DFT results

formula; case; method; remark; IS energy vs. isolated DB⁰ + H₂(g) + h⁺ at the Si VBM [eV]; energy of the transition state with respect to a lone neutral dangling bond, a free H₂ molecule and a hole at the Si VBM [eV]; relative energy of the final state (zero = isolated neutral dangling bond + H₂ gas + hole at EV of Si) [eV]
dangling bond of Si3≡Si• type near the Si(001)/Al₂O₃ interface; 0.5 Å into the Si from interface 2, the lower (001) face of Si against Al2O3, total charge +1, reaction: Si-H + H in a bond of the channel → bare Si + H2; HISS; "one path at one site in one model; the same calculation in HSE06 missed its lab check"; -0.62; 0.35; -0.22
silicon dangling bond back-bonded to three oxygen atoms near the interface of SiO₂ with Si(001); 3.1 Å into the amorphous SiO2 from interface 1, total charge +1, reaction: Si-H + H on an anion → bare Si + H2; DFT-r2SCAN; "one path at one site in one model; the H2 is bound to the site; the same calculation in HSE06 missed its lab check"; -0.93; 0.10; -0.07